Q: What does DFT-PBEsol give for La4NiAg2Ga in R-3m?
A: The ΔH<sub>f</sub> is -0.30 eV atom⁻¹.

Q: What does r2SCAN+SOC give for TaMo<sub>4</sub>N<sub>4</sub> in I4/m?
A: The ΔH<sub>f</sub> is -0.50 eV atom⁻¹.

Task: estimate the DFT-r2SCAN result for Ni<sub>7</sub>PdPtCo<sub>3</sub> in Fmmm.
Answer: ΔH<sub>f</sub> -0.01 eV atom⁻¹

Task: estimate the DFT-r2SCAN result for TiNi2Al in Fm-3m.
Answer: ΔH<sub>f</sub> -0.64 eV atom⁻¹